## orthorhombic La2ZnGa (space group #25)
PBEsol results
ΔHf: -0.43 eV atom⁻¹